DFT results

Calculations on Ni6PtPd [Cm] with HSE06 yield a theoretical E_gap of 0.00 eV.

With LDA, we obtain for Hf₆ZnBi₂ [#189] a DOS within ~0.2 eV of EF of 0.417 states/eV per atom.

Calculations on CdS [#160] (at 6 GPa) with LDA yield a theoretical lowest direct bandgap of 1.062 eV. In experiments on CdS (P63mc) at ambient pressure, the band gap is 2.42 eV (bulk).

Calculations on Sr₂ScRuO₆ [#2] (at the lattice parameters of Sr₂LaRuO₆) with PBEsol+DMFT yield a largest screened d-shell local moment in the paramagnetic phase of 2.438 Bohr magnetons and a largest instantaneous d-shell magnetic moment of 2.744 Bohr magnetons.